r²SCAN run on ScPb2TaO6 in Pmm2, -3% uniaxial strain along [100] finished: longest center-to-vertex distance in the Ta coordination polyhedron = 1.983 Å, average transverse strain = 1.502 %
r²SCAN run on orthorhombic TiTaNbN3 in No. 44, biaxially strained by +2.4% in the (010) plane finished: longest center-to-vertex distance in the Ta coordination polyhedron = 2.222 Å, relative change in the (010) interplanar spacing = -1.075 %